{"compound": "niobium diarsenide", "space_group": "Pa-3", "method": "GGA-PBE", "remark": "doubtful: it includes the strain energy of another functional's geometry", "energy per atom referenced to the C2/m structure [meV/atom]": 699.1}
{"compound": "tungsten diphosphide", "space_group": "Pa-3", "method": "r2SCAN+rVV10", "remark": "doubtful: it includes the strain energy of another functional's geometry", "energy per atom referenced to the C2/m structure [meV/atom]": 781.6}
{"compound": "Ta₂S₅", "space_group": "I4/mmm", "method": "RPBE", "remark": "doubtful: it includes the strain energy of another functional's geometry", "energy per atom referenced to the C2/m structure [meV/atom]": 171.8}
{"compound": "ScGaO₃", "space_group": "P6₃/mmc", "method": "MACE-MPA-0 (machine-learned potential)", "energy per atom referenced to the C2/m structure [meV/atom]": -60.51}
{"compound": "CuIn3", "space_group": "P63/mmc", "method": "optB88-vdW", "remark": "doubtful: it includes the strain energy of another functional's geometry", "energy per atom referenced to the C2/m structure [meV/atom]": 68.44}
{"compound": "bismuth diselenide", "space_group": "Pa-3", "method": "SCAN", "remark": "doubtful: it includes the strain energy of another functional's geometry", "energy per atom referenced to the C2/m structure [meV/atom]": 216.8}
{"compound": "fluorite zirconium oxide", "method": "r²SCAN", "remark": "doubtful: it includes the strain energy of another functional's geometry", "energy per atom referenced to the C2/m structure [meV/atom]": -34.71}
{"compound": "LiAsSe₂", "space_group": "Cc", "method": "PBE+D3", "energy per atom referenced to the C2/m structure [meV/atom]": -14.13}
{"compound": "CaIrO3-type gallia", "space_group": "Cmcm", "method": "GGA-PBE", "remark": "doubtful: it includes the strain energy of another functional's geometry", "energy per atom referenced to the C2/m structure [meV/atom]": 216.2}
{"compound": "rhombohedral cadmium metastannate", "method": "GGA-PBE", "remark": "doubtful: it includes the strain energy of another functional's geometry", "energy per atom referenced to the C2/m structure [meV/atom]": -80.83}
{"compound": "titanium(IV) oxide", "space_group": "Pnma", "method": "GGA-PBE", "energy per atom referenced to the C2/m structure [meV/atom]": 12.95}
{"compound": "NaIn", "space_group": "R-3m", "method": "GGA-PBE", "remark": "doubtful", "energy per atom referenced to the C2/m structure [meV/atom]": 27.23}
{"compound": "B20 cobalt monogermanide", "method": "SevenNet-l3i5 (machine-learned potential)", "energy per atom referenced to the C2/m structure [meV/atom]": 18.43}
{"compound": "MgZnO2", "space_group": "R-3m", "method": "LDA", "remark": "doubtful: it includes the strain energy of another functional's geometry", "energy per atom referenced to the C2/m structure [meV/atom]": 4.57}
{"compound": "antimony tritelluride", "space_group": "C2/c", "method": "LDA", "remark": "doubtful: it includes the strain energy of another functional's geometry", "energy per atom referenced to the C2/m structure [meV/atom]": 58.71}
{"compound": "elemental selenium", "space_group": "Pm-3m", "method": "PBE+D3(BJ)", "remark": "doubtful", "energy per atom referenced to the C2/m structure [meV/atom]": 2.58}